DFT results

LDA gives Ag$_{3}$Cs$_{4}$CuO$_{4}$ [Fmm2] an enthalpy of mixing ΔH$_{mix}$ from the I4/mmm end members CsAgO and CsCuO of -1.294 meV atom⁻¹.